Calculated properties

the gas-phase dissociation AlMe3(NHMe2) → AlMe3 + HNMe2 by B2GP-PLYP-D3(BJ)//ωB97X-D3(BJ) (remark: not checked against measurements) -> bond cleavage energy at 0 K 1.19 eV